InGa2Al3As4Sb2 (Cm) / WC (remark: doubtful: it includes the strain energy of another functional's geometry) / mixing energy relative to In3Al3As4Sb2 and Ga3Al3As4Sb2 in the Cm structure: -0.540 meV/atom